Within r2SCAN+rVV10, monoclinic SrBiO₂Cl [P2₁/m] is found to have a formation energy of -2.3 eV per atom. Within r2SCAN, cubic antiperovskite Mg₃AsN is found to have a density of 3.62 g/cm³, an energy above competing phases of -35 meV/atom and a cohesive energy of 3.45 eV/atom. Within vdW-DF3-opt2, trigonal ZnBeS₂ [P3m1] is found to have a density of 3.39 g/cm³. Within r2SCAN, Hf2Pt2In [P42/mnm] is found to have a formation energy of -1.0 eV per atom. Within HSE06, Be2Al2O5 [Cmc21] is found to have a calculated least direct gap of 6.64 eV. rhombohedral Sr₃NiPtO₆ [R-3c] was studied in r2SCAN+U, where its largest atomic moment equals 1.70 μB, its magnetisation equals 0.00 T and its lead of parallel spins over the best other order equals -1 meV per magnetic atom. RbTl2SbF6 [Fm-3m] was studied in r2SCAN+rVV10, where its formation energy equals -2.2 eV per atom. Within HSE06, tetragonal Ag₃CrO₄Cl [P4/nmm] is found to have a calculated least direct gap of 2.48 eV.